Sr<sub>2</sub>GeI<sub>6</sub> (space group R-3m) / HSE06+D3(BJ) / compression modulus: 16 GPa
Ge<sub>2</sub>Sn<sub>3</sub>S<sub>7</sub>Se<sub>3</sub> (space group P3m1) / r2SCAN+D3(BJ) / compression modulus: 36 GPa